First-principles data

formula	symmetry	case	functional	ionization energy [eV]	experiment
Cu₂HfSe₃ (201̄)	C2/m	-	r2SCAN meta-GGA	5.14	-
Cu₂Be₇SnTe₁₀ (001)	P4̄2₁m	-	r2SCAN meta-GGA	4.96	-
CaO₂ (001)	I4/mmm	-	r2SCAN meta-GGA	5.63	-
AgCl	P63/mmc	(0001) surface	r2SCAN meta-GGA	6.15	AgCl (Fm-3m): ionisation energy 6 eV (photoemission threshold)
Li₃InP₂ (110)	I4̄2d	-	r2SCAN meta-GGA	4.68	-
RbBiSb (001)	C2/m	-	r2SCAN meta-GGA	3.28	-
Bi₂SnTe₄ (0001)	R3̄m	-	r²SCAN+rVV10	5.25	-
PbGa₂O₄ (010)	Pnma	-	GGA-PBEsol	4.83	-
Bi₂Sn₂O₇ (100)	P2₁2₁2₁	-	r2SCAN meta-GGA	6.32	-
BaAs₂O₆ (112̄2)	P3̄1m	-	r2SCAN meta-GGA	6.76	-
La₂NiMnO₆ (112)	P2₁/c	-	r²SCAN+U	5.91	-
InGa₂SnO₆ (101)	Pnnm	-	r2SCAN meta-GGA	5.67	-